First-principles data

crystal  case  functional  remark  result
the reaction CH3CH2I* → CH2CH2I* + H* on Ru(0001) precovered with 9.8 CO per nm²  1.02 nm² cell  harmonic transition-state theory on rev-vdW-DF2  this method missed its lab check on clean surfaces' barriers; any barrier to entering the layer is left out; only an estimate, as no saddle converged; further bonds break past the saddle  log₁₀ of the reaction probability per gas-surface collision at 300 °C, without blocking by the layer -2.2
MoCl₅* → MoCl₄* + Cl* on Mo(110) precovered with 14.3 Al/nm²  1.12 nm² cell  harmonic transition-state theory on r²SCAN+rVV10//rev-vdW-DF2  the same calculation in rev-vdW-DF2 missed its lab check on clean surfaces' barriers; may be too fast, as any rise to the separated fragments isn't counted  base-10 logarithm of the reactive sticking coefficient at 300 °C 0.0